Crystal & Symmetry & System & Theory & Remark & Result \\
\hline
amorphous In-Ga oxide (In:Ga = 1:5) & - & O atom (bonded to 1 In and 2 Ga at 1.88 to 2.06 Å), defect-free, quenched sample 7 & r2SCAN with semicore states & such values missed their lab check; a learned potential made the glass & ¹⁷O quadrupole coupling C_Q (eQV_zz/h) 6.39 MHz \\
OH-terminated α-cristobalite SiO2(101) bearing 4.9 single Si–OH groups per square nanometer & - & O atom (in a molecule with no bond to the surface; bonded to C and Pd; one of 4 alike) of intact adsorbed Pd(acac)2, areal coverage of 0.61 per square nanometer & r2SCAN+rVV10 & - & bonded O–C distance 1.27 Å; bonded O–Pd distance 1.97 Å; vertical distance above the highest heavy atom of the adsorbate-free surface 1.8 Å \\
zircon (ZrSiO4) & - & defect pair of an oxygen monovacancy and a silicon monovacancy, charge -1, spin 1/2, about C1 symmetry, nucleus: Si with 4 O at 1.62 to 1.63 Å, 5.49 Å from the atom with the most spin & PBEsol on HSE06 geometries & this charge is never the stable one; the isotropic part lacks core polarization & ²⁹Si isotropic hf coupling (Axx + Ayy + Azz)/3 -0.94 MHz; anisotropic ²⁹Si hyperfine constant b (A∥ = a + 2b) -0.24 MHz \\
rhenium (Re) & No. 194 & under uniaxial tension along [2-1-10], all other stress components relaxed & r2SCAN & in r2SCAN the structure is unstable, or nearly so, even before it's strained & lateral strain ε_lat normal to the plane containing the load axis and [0001] at 1% longitudinal tensile strain -0.4 %; lateral strain ε_lat normal to the plane containing the load axis and [0001] at 2.5% longitudinal tensile strain -1.0 %; lateral strain ε_lat normal to the plane containing the load axis and [0001] at 5% longitudinal tensile strain -1.9 %; lateral strain ε_lat normal to the plane containing the load axis and [0001] at 7.5% longitudinal tensile strain -2.9 % \\
SiO2 on Si0.75Ge0.25(001) with the in-plane lattice parameter of the Si0.75Ge0.25 fixed to that of Si & - & Si dangling bond (backed by two Si and one Ge, a centre of the Pb family) near the interface, 0.9 Å into the Si0.75Ge0.25 from interface 1, total charge 0, reaction: Si-H + H2S → Si-SH + H2 & r2SCAN & one path at one site in one model; the reactants have a lower arrangement; the products have a lower arrangement; only H's modes are counted; not checked against measurements & change in forward barrier height due to zero-point energy, for hydrogen -0.106 eV; ZPE correction to the forward barrier (D) -0.075 eV; zero-point vibrational energy correction to the reverse activation barrier, ordinary hydrogen (¹H) -0.068 eV; ZPE correction to the reverse activation energy (D) -0.048 eV; zero-point energy correction to the reaction energy, with hydrogen -0.037 eV; zero-point energy contribution to ΔE of reaction, with deuterium -0.026 eV \\
HfO2 on InGaZnO4 (both amorphous) & - & O atom (bonded to 1 Ga at 1.82 Å, 1 Hf at 2.01 Å and 1 In at 2.19 Å; 2.2 Å from the defect's centre; 0.9 Å into the amorphous InGaZnO4 from the interface) at an O vacancy (charge 0; 0.9 Å into the amorphous InGaZnO4 from the interface) in a stack & HSE06 & one small model of the interface & IAO-derived net atomic charge q(O) in the ground state -0.77 e \\
a-In–Ga–Zn–O with cation ratio In:Ga:Zn = 10:1:1 & - & O atom (bonded to 3 In; 3.23 Å from the defect) at an O vacancy with one H 2.3 Å away (charge -1; as H on metal; the missing O was bonded to 3 In; the metals nearest to the vacant site are In at 1.5 Å, In at 1.9 Å, In at 2.3 Å, In at 3.1 Å and In at 3.5 Å) & HSE06 on r2SCAN geometries & such values missed their lab check; a learned potential made the glass; it may ionize in a larger cell; metals trap two of the electrons, and in HSE06 such forms are almost never as stable as charge +1 & ¹⁷O quadrupole coupling C_Q (eQV_zz/h) 4.66 MHz \\
HF-mediated In–As bond scission in the InAs model cluster In(OH)2(H2O)-AsH2 in water & - & etchant at 1 mol/L, no additional explicit waters, path with prior binding of the new group to the metal & DLPNO-CCSD(T)/CBS//B3LYP-D4 plus ωB97M-V/SMD solvation & this method missed its lab check; the change with temperature is unreliable; the metal has fewer neighbors than in many solids, so may react far more easily than its film; the metal may hold too few waters; ωB97M-V's barriers on metals are below measured ones & common logarithm of the transition-state theory (TST) rate per bond per second in 1 molar etchant at 80 °C -5.8 \\
amorphous Ta2O5 with 4.7 OH per nm² & - & C atom (bonded to 3 H and C) of intact adsorbed EtOH, coverage 0.79 per nm² & PBEsol ΔSCF on r2SCAN+rVV10 geometries & not checked against measurements; one small patch, and a learned potential made the glass; the surface is metastable, as it has a lower form & ΔBE(C 1s) relative to the C bonded to 3 H and C in gaseous C2H5OH -0.87 eV \\
tungsten carbide (WC) & No. 187 & WC structure, under uniaxial compressive stress along [10-10] & r2SCAN & past the first instability in r2SCAN & lateral strain normal to both the load axis and [-12-10] at 16% axial compression 0.4 %; lateral strain normal to both the load axis and [-12-10] at 17% axial compression 0.0 %; lateral strain normal to both the load axis and [-12-10] at 18% axial compression -0.6 % \\
amorphous In-Ga-Zn oxide (In:Ga:Zn = 3:1:1) & - & In atom (with a share of the trapped electrons; neighbours O at 2.16, 2.17 and 2.22 Å; nearest metal In at 3.04 Å; 2.89 Å from the defect) at interstitial H (charge -1; as a hydroxyl; nearest metals Ga at 2.4 Å, Zn at 2.5 Å, In at 2.6 Å, In at 2.8 Å and In at 2.9 Å) & r2SCAN & a learned potential made the glass; it may ionize in a larger cell; metals trap two of the electrons, and in HSE06 such forms are almost never as stable as charge +1; includes a lasting rearrangement of the glass & excess s-electron population in the atomic sphere over that of the same atom in the absence of the defect 0.28 \\
HfO2 & - & recoiling O atom, monoclinic baddeleyite structure, axes a < b < c, β = 99°, bonded to 3 Hf, 192-atom cell at 0 K, kicked about 3° off [-100], 59° from pointing at a bonded neighbour, on a line that passes 1.0 Å from the Hf atom 3.4 Å ahead & r2SCAN molecular dynamics & - & maximum displacement of the primary knock-on atom after a recoil of 35.7 eV 2.38 Å \\
diamond cubic silicon & - & defect pair of a substitutional zinc impurity and interstitial chromium, spin state with total moment 4 μB for defect charge 0 and 5 μB for defect charge -1 & r2SCAN & such values missed their lab check & E_rel (q = 0, from the q = -1 geometry) 0.07 eV; Huang-Rhys parameter for charge state 0, from the relaxed geometry of charge state -1 3.3; accepting-mode phonon energy ħΩ for charge state 0, along the 0/-1 configuration coordinate 20 meV; E_rel (q = -1, from the q = 0 geometry) 0.07 eV; Huang-Rhys parameter for charge state -1, from the relaxed geometry of charge state 0 3.3; accepting-mode phonon energy ħΩ for charge state -1, along the 0/-1 configuration coordinate 21 meV \\
beta-gallium oxide & - & defect pair of gallium-site lithium and gallium-site zirconium, charge 0, spin 1/2, on the Ga site with 4 O at a mean 1.84 Å and the Ga site with 6 O at a mean 2.00 Å, about C1 symmetry, nucleus: Ga with 4 O at 1.81 to 1.89 Å, 1.89 Å from the atom with the most spin & HSE06 & the isotropic part lacks core polarization & isotropic hyperfine parameter a(⁶⁹Ga) -81.3 MHz; Ga-69 dipolar hyperfine constant A_dip (A∥ = A_iso + 2A_dip) 1.37 MHz \\
monoclinic zirconia & - & defect pair of oxygen-site chlorine and zirconium-site magnesium, charge 0, spin 1/2, on the O site with 3 Zr at a mean 2.09 Å, about C1 symmetry, nucleus: O with 2 Zr at 2.14 to 2.15 Å and 1 Mg at 2.33 Å, with the most spin & HSE06 & this charge is never the stable one & isotropic hyperfine parameter a for ¹⁷O -46.5 MHz; ¹⁷O anisotropic HFCC A_aniso (A∥ = A_iso + 2A_aniso) -119 MHz; e²qQ/h for ¹⁷O -13.6 MHz; η 0.26; site spin magnetisation (Voronoi-cell integration) 0.776 electrons; net s-electron spin within the atom's projector augmented-wave sphere 0.011 electrons \\
InF3 (01-12) & - & reaction In(SCH3)3* → In vacancy + In(SCH3)3(g) at a top In atom (originally bonded to 6 F), 1.17 nm² surface cell & ωB97M-V//r2SCAN+rVV10 & not checked against measurements; a state may be metastable & desorption energy (E_des) of the etch product 3.65 eV \\
amorphous In-Ga-Zn oxide (In:Ga:Zn = 1:1:2) & - & Zn atom (neighbours O at 1.92, 1.97, 2.00 and 2.21 Å; nearest metal Zn at 2.91 Å; 2.33 Å from the defect) at interstitial H (charge +1; as a hydroxyl; nearest metals Zn at 2.3 Å, Zn at 2.4 Å, Ga at 2.8 Å, Zn at 3.1 Å and Ga at 3.2 Å) & LAK on r2SCAN geometries & such values missed their lab check; a learned potential made the glass & ⁶⁷Zn NQCC (C_Q) 28.5 MHz; quadrupole asymmetry parameter η 0.49 \\
Ir(C2H4)2Cp adsorbed on Ir(100) & - & - & detailed balance with unit sticking on optB88-vdW//rev-vdW-DF2 & the same calculation in rev-vdW-DF2 missed its lab check on binding energies & log10 of the rate constant for desorption in s⁻¹ at 200 °C 1.2; log10 of the rate constant for desorption in s⁻¹ at 300 °C 4.0; log10 of the rate constant for desorption in s⁻¹ at 400 °C 6.0 \\
NH3-assisted hydrolysis of the Ge–Ge bond in the germanium cluster model GeH2(OH)-GeH3 in aqueous solution & - & associative attack at 1 molar etchant, with 3 more water molecules included explicitly & ωB97M-V/SMD//B3LYP-D4 & this method missed its lab check & G(reactant complex) − G(separated reactants) at 25 °C 22.2 kJ mol⁻¹; ΔG for forming the first intermediate, an adduct, from the separate reactants at 25 °C 57.1 kJ mol⁻¹; ΔG_TS2 (Ge-Ge breaking, T = 25 °C, relative to the free reactants) 103.2 kJ mol⁻¹; relative free energy of the bond-cleaved second intermediate bearing a new group on its center (25 °C, sum of isolated reactants set to zero) 89.9 kJ mol⁻¹; G_rel of the 3rd TS (H transfer, T = 25 °C, zero at separated reactants) 116.9 kJ mol⁻¹; G_rel of the product complex (25 °C, reference: infinitely separated reactants) 14.8 kJ mol⁻¹ \\
an N vacancy with added 2 H near the interface of Si3N4 on Si(001) & - & 0.3 Å into the amorphous Si3N4 from interface 1 & HISS & one site in one model; the carrier is trapped on other atoms nearby; the defect moves or rebonds away from this site; not checked against measurements & binding energy relative to 2 atomic H (positive if bound), Fermi level at the center of the Si bandgap 8.13 eV \\
amorphous In-Ga-Zn oxide (In:Ga:Zn = 2:3:1) & - & O atom (bonded to 2 Ga and 1 Zn; 2.87 Å from the defect) at an O vacancy (charge 0; the missing O was bonded to 1 In and 2 Ga; nearest metals Ga at 1.5 Å, In at 1.9 Å, Ga at 2.4 Å, Ga at 3.3 Å and Ga at 3.7 Å) & LAK on r2SCAN geometries & such values missed their lab check; a learned potential made the glass & ¹⁷O quadrupole coupling C_Q (eQV_zz/h) 4.86 MHz \\
bare Rh(111) & - & band of the antisymmetric Rh-N stretch of N bonded to two C and two Rh (mixed with the skeletal bend at N bonded to two C and two Rh; one mode per cell) at the reacting site after the step SiMe3(NMe2) → SiMe3* + NMe2*, 1.0 nm² cell & rev-vdW-DF2 & not checked against measurements; the product may have lower forms & per-cell infrared absorption intensity for light polarized normal to the surface 0.0 km/mol \\
sphalerite zinc selenide & - & interstitial iron, charge state +1, 3 unpaired electrons & PBEsol & - & on-site force constant of Fe along the softest direction 2.6 eV/Å²; middle eigenvalue of the on-site force-constant matrix of Fe 2.6 eV/Å²; largest eigenvalue of the on-site force-constant matrix of Fe 3.6 eV/Å² \\
pristine (10-10) face of GaN & - & ordered monolayer of the sulfonic acid C18H38O3S (R-SO3H → RSO3* + H*, R = octadecyl, H* on a surface anion), 2-molecule cell, 4.06 molecules/nm² & BEEF-vdW on rev-vdW-DF2 geometries & not checked against measurements & energy of reaction per attached molecule starting from the unfunctionalised substrate and the gas (negative if downhill) -4.24 eV \\